CuNiF4 in No. 109 by DFT-r2SCAN -> net spin moment 0.00 μ_B/atom